Hg2Mg4S2Te3Se (space group Cm) by PET-OMat-S+D3(BJ) (machine-learned potential) -> volume 28.8 Å3/atom
LaBi₂O₄Cl (space group P4/mmm, tetragonal), +1% (001) biaxial strain, out-of-plane dimension fixed by PBEsol+D3(BJ)-ATM (remark: doubtful) -> orientationally averaged effective hole mass (harmonic average) 1.033 m_e
C₁₈H₄F₄N₄S₄ (space group P1̄, triclinic), under 4.5 GPa pressure by HISS -> calculated minimum direct energy gap 2.319 eV, orientationally averaged effective hole mass (harmonic average) 1.195 m_e
NbCo₆Ti₅ (space group Cmmm, orthorhombic) by PBEsol+DMFT -> maximum long-time d-shell magnetic moment in the paramagnetic phase 0.585 Bohr magnetons, max. instantaneous d moment 1.770 Bohr magnetons, quasiparticle mass enhancement 1.782
Ti2VPtN (space group P4/mmm), -0.5% biaxial strain in the (110) plane by vdW-DF-C09 -> DOS near E_F (about ±0.2 eV) 0.680 states/eV per atom, elastic strain energy 0.864 meV/atom, average of the two in-plane principal stresses (tension taken as positive) -2.244 GPa
Rb₂PdH₆ (space group Fm3̄m, cubic) by mBJ (remark: doubtful) -> orientationally averaged effective hole mass (harmonic average) 4.499 m_e
TiCoAg (space group I4mm, tetragonal), under 7.5 GPa pressure by GGA-PBEsol -> lattice parameter along the a axis 3.008 Å, c-axis length 8.937 Å, mass density 8.815 g/cm³, mean nearest-neighbour (NN) spacing 2.489 Å, mean bond length between the Ag site and its 10 nearest neighbours 2.730 Å
AuVS₂ (space group R3̄m, rhombohedral), under 10 GPa pressure by PBEsol+DMFT -> maximum long-time d-shell magnetic moment in the paramagnetic phase 0.277 Bohr magnetons, max. instantaneous d moment 1.845 Bohr magnetons, quasiparticle mass enhancement 1.264